First-principles data

monoclinic HfO₂ [P2₁/c], complex of a Zr-on-Hf substitution and a missing O atom, charge +1, spin 1/2, on the O site with 3 Hf at a mean 2.08 Å, about C1 symmetry, nucleus: O with 4 Hf at 2.11 to 2.31 Å, 4.39 Å from the atom with the most spin | r²SCAN on HSE06 geometries | ¹⁷O CQ -0.87 MHz | net unpaired spin inside the atomic Voronoi polyhedron 0.065 electrons